Compound  Symmetry  Theory  Bulk modulus B0 [GPa]
TiMnCa₂O₆  #14  r²SCAN+U  194